HISS predicts that a Ge dangling bond (backed by two Si and one Ge) with added H near the interface of SiO2 on relaxed Si0.25Ge0.75(001) (0.9 Å into the Si0.25Ge0.75 from interface 1) (remark: one site in one model; shallow levels aren't counted; a lower structure may be missing) has a stable charge across the gap of Si0.25Ge0.75 of 0.00 e.